Computed values

Ni-site Cd (Cd_Ni) in A15 V3Ni (1 of 8 replaced) was studied in r2SCAN, where its substitution energy equals 2.28 eV.

Within SevenNet-l3i5 (machine-learned potential), Cr-site Mn (Mn_Cr) (8-fold site) in Cr5Ge3C in P63/mcm, hexagonal (1 of 20 replaced) is found to have a substitution energy of -0.19 eV.

Within PBEsol, Ru substituting for Pd (site 2 of 2) in D022 NbPd3 in I4/mmm (1 in 27) is found to have a substitution energy of 0.82 eV.

As substituting for Te (site 3 of 3) in Hf2Nb2S5Te3 in Pm (1 in 6) was studied in PET-OMAD-S (machine-learned potential) (remark: doubtful: it includes the strain energy of another functional's geometry), where its substitution energy equals 0.61 eV.

Ag-site Pt (Pt_Ag) in AgGeTaO5 in C2/c, monoclinic (1 of 4 replaced) was studied in r2SCAN, where its substitution energy equals 2.90 eV.

Within r2SCAN, Al-site Ru (Ru_Al) in Ti5Al2C3 MAX phase (1 of 8 replaced) is found to have a substitution energy of 1.48 eV.

Within PBEsol, As substituting for Ni in Ni in Fm-3m (1 in 27) is found to have a substitution energy of -0.73 eV.

La-site Ca (Ca_La) in SrLaCu2Sb2 in P-3m1, trigonal (1 of 4 replaced) was studied in PBEsol, where its substitution energy equals 0.58 eV.

Zn-site Ga (Ga_Zn) in SrZn2 in P6/mmm, hexagonal (1 of 24 replaced) was studied in PBEsol, where its substitution energy equals -0.46 eV.

Ir-site Pb (Pb_Ir) in CsCl-type IrAl (1 of 16 replaced) was studied in PBEsol, where its substitution energy equals 5.63 eV.

Al-site Zn (Zn_Al) in MnAl2Si in P63/mmc, hexagonal (1 of 16 replaced) was studied in HSE06, where its substitution energy equals 0.72 eV.

Ge-site P (P_Ge) (site 5 of 5) in Ge13Si in R3, rhombohedral (1 of 52 replaced) was studied in MACE-MPA-0 (machine-learned potential), where its substitution energy equals 0.00 eV.

H substituting for O in ceria (CeO2) in Fm-3m (1 in 32) was studied in PBEsol, where its substitution energy equals 3.41 eV.

Within PBEsol, Mo-site vanadium in MoNiP in Pnma, orthorhombic (1 of 8 replaced) is found to have a substitution energy of -0.64 eV.

Within vdW-DF-cx, Zn substituting for Sn (site 2 of 3) in La4GaSn3 in Pmm2 (1 in 12) (remark: doubtful: it includes the strain energy of another functional's geometry) is found to have a substitution energy of 1.66 eV.

Within optB86b-vdW, S-site Te (Te_S) (site 2 of 6) in MgCd5S6 in P3m1, trigonal (1 of 18 replaced) (remark: doubtful: it includes the strain energy of another functional's geometry) is found to have a substitution energy of 0.93 eV.

Ge-site Sn (Sn_Ge) in BaIn4Ge2 in P42/mnm, tetragonal (1 of 8 replaced) was studied in HSE06, where its substitution energy equals -0.16 eV.

In-site Sc (Sc_In) in ordered In0.25Al0.75N in Cmmm, orthorhombic (1 of 4 replaced) was studied in r2SCAN-L (remark: doubtful: it includes the strain energy of another functional's geometry), where its substitution energy equals -5.04 eV.

Pb substituting for Al (site 1 of 3) in Ca2MgAu3Al4 in C222 (1 in 12) was studied in HSE06, where its substitution energy equals 1.13 eV.

Bi-site Sb (Sb_Bi) in LaCu2BiO2Se2 in P4mm, tetragonal (1 of 4 replaced) was studied in MACE-MPA-0 (machine-learned potential), where its substitution energy equals 0.28 eV.

Within PBEsol, Si-site In (In_Si) (6-fold site) in HfGe2Si3N8 in C2/m, monoclinic (1 of 6 replaced) is found to have a substitution energy of 4.45 eV.

Within r2SCAN+rVV10, Al-site Si (Si_Al) (site 1 of 2) in YNi2Al3 in P6/mmm, hexagonal (1 of 18 replaced) is found to have a substitution energy of -0.04 eV.

Within r2SCAN-L, Ir substituting for Rh in Rh2ZnGe in P4/mmm (1 in 16) (remark: doubtful: it includes the strain energy of another functional's geometry) is found to have a substitution energy of 0.53 eV.

Within PBEsol, Sb-site Si (Si_Sb) in ordered ZnSnP1.5Sb0.5 in C2, monoclinic (1 of 4 replaced) is found to have a substitution energy of 0.76 eV.

Within r2SCAN+rVV10, Pd-site Co (Co_Pd) in HfPdCu in P4/nmm, tetragonal (1 of 8 replaced) is found to have a substitution energy of 1.37 eV.

Within HSE06, Pt-site Ag (Ag_Pt) (next to 2 In and 10 Pt) in Pt5In in P-62m, hexagonal (1 of 30 replaced) (remark: doubtful: it includes the strain energy of another functional's geometry) is found to have a substitution energy of 0.22 eV.

O-site F (F_O) (2-fold site) in Ba5V5O14 in P-3m1, trigonal (1 of 14 replaced) was studied in PBEsol (remark: doubtful), where its substitution energy equals 0.37 eV.

Mn-site Zn (Zn_Mn) in HMnOCl in Cmc21, orthorhombic (1 of 8 replaced) was studied in PBEsol, where its substitution energy equals -0.25 eV.

Within PBEsol, Cu-site Al (Al_Cu) in LTO La2CuO4 (1 of 4 replaced) is found to have a substitution energy of -5.20 eV.

Br substituting for Te (4-fold site) in K2Te5 in C2/m (1 in 20) was studied in MS0 (remark: doubtful: it includes the strain energy of another functional's geometry), where its substitution energy equals 0.35 eV.

Within LDA, P-site Se (Se_P) (site 1 of 3) in Ce2Fe12P7 in P-6, hexagonal (1 of 14 replaced) (remark: doubtful: it includes the strain energy of another functional's geometry) is found to have a substitution energy of 2.00 eV.

Mg-site Pb (Pb_Mg) in MgZrRh in P4/nmm, tetragonal (1 of 18 replaced) was studied in LDA (remark: doubtful: it includes the strain energy of another functional's geometry), where its substitution energy equals 0.36 eV.